Within HSE06, GaV<sub>3</sub>O<sub>9</sub> (gallium vanadium oxide) (C2/c) is found to have a calculated energy gap of 3.95 eV.

Within HSE06, half-Heusler ScPtSb is found to have a calculated energy gap of 0.96 eV.